DFT results

crystal, case, method, remark, enthalpy relative to the separated reactants at 298 K [kJ mol⁻¹]
intermediate complex in the ligand exchange AlH(CH3)2 + AlI3 → Al(CH3)2I + AlHI2 in the gas phase, "singlet spin state, old bonds retained alongside the new", r2SCAN-D4//ωB97X-D3(BJ), not checked against measurements, -139.4
an intermediate of the gas-phase ligand exchange IrF6 + Al(C2H5)3 → Ir(C2H5)F5 + Al(C2H5)2F, "quartet, whose only reacting bonds are the old Ir-F and the new Al-F", ωB97M-V//ωB97X-D3(BJ), not checked against measurements; strong spin-orbit coupling is left out, -360.1
product complex of the gas-phase abstraction Rh(acac)(cod) + OH → Rh(cyclo[CH2CH2CHCHCH2CHCHCH])(acac) + H2O, "doublet; acac: acetylacetonate, cod: 1,5-cyclooctadiene", r2SCAN-D4//ωB97X-D3(BJ), not checked against measurements, -122.0
post-reaction complex for the gas-phase ligand metathesis SiF4 + Al(C2H5)3 → SiF3CH2CH3 + Al(C2H5)2F, singlet state, ωB97M-V//ωB97X-D3(BJ), not checked against measurements, -124.5